Simulation summary

crystal & symmetry & case & method & Δz of surface Cs (positive away from the slab center) [Å] & Δz of surface F (positive away from the slab center) [Å] \\
\hline
Cs3NiF7 & P4/mbm & (110) surface, ending in half a plane of Cs2F2 over Cs & r2SCAN+U & -0.37 & -0.28 \\